Computed values

orthorhombic Zr₃Ga₅ in #63 by GGA-PBEsol → E_f -0.67 eV per atom